Simulation summary

InGaZnO4 (amorphous, low density, 5.53 g/cm³), Zn atom (bonded to 5 O at 1.92 to 2.23 Å), undefected host, quenched structure no. 4 | HSE06 on r²SCAN geometries (remark: such values missed their lab check; a learned potential made the glass) | C_Q(⁶⁷Zn): -13.9 MHz